| formula | case | theory | remark | Et − Ev (-1/-2), InAs [eV] |
|---|---|---|---|---|
| In vacancy in the interface region of HfO2 on In-terminated InAs(001) | 3.5 Å into the InAs from interface 2, the lower cation-terminated (001) face of InAs against HfO2, at a site bonded to 4 As | HISS | one site in one model; one charge is only metastable; not converged with the cell's size; the same calculation in HSE06 missed its lab check | 1.03 |